{"compound": "TaAlO₄", "space_group": "I4₁md", "method": "r2SCAN", "E_f [eV per atom]": -3.17}
{"compound": "YZrN2", "space_group": "R-3m", "method": "PBEsol", "magnetization M [μ_B/atom]": 0.00}
{"compound": "B19 PtV (111) surface", "method": "r2SCAN", "E_surf [J/m2]": 2.39}
{"compound": "InCd₂AgS₄", "space_group": "Cm", "method": "r2SCAN", "electronic dielectric permittivity ε_el (r2SCAN meta-GGA)": 6.14}
{"compound": "Ag₄P₂S₇", "space_group": "C2/c", "method": "the study of doping limits (r²SCAN, against HSE06's band edges)", "n-type Fermi-level limit below E_C [eV]": 1.73}
{"compound": "CdCa₂Te₃", "space_group": "Cc", "method": "G0W0 from r²SCAN (with r²SCAN's spin-orbit coupling added)", "calculated smallest direct gap from G0W0 with spin-orbit coupling [eV]": 3.40, "smallest vertical gap minus band gap by single-shot GW including spin-orbit effects [eV]": 0.00}
{"compound": "SnIr₂Dy₂", "space_group": "C2/c", "method": "r2SCAN", "cell volume per atom [A^3/atom]": 21.3}
{"compound": "Ga₂SiTe (110) surface", "space_group": "I-42d", "method": "r²SCAN+rVV10", "E_vac − E_VBM (semilocal DFT) [eV]": 4.92, "electron affinity at the semilocal level [eV]": 3.88}
{"compound": "beta-GaCo", "method": "r2SCAN", "shear modulus μ [GPa]": 93, "elastic modulus [GPa]": 239}
{"compound": "Ni₂K₂TeO₆", "space_group": "C2/m", "system": "start: r²SCAN", "method": "DFT (r²SCAN)", "E_g (r2SCAN starting point of G0W0) [eV]": 2.66}
{"compound": "Pt₃MoSi₄", "space_group": "Pnma", "method": "a learned potential, Reuss's bound at 300 K, on a structure that the potential relaxed and DFT didn't", "MLIP-predicted bulk modulus (Reuss average) at 300 K [GPa]": 204.6}
{"compound": "AgYTe₂", "space_group": "R-3m", "method": "HSE06", "calculated lowest direct bandgap [eV]": 2.47}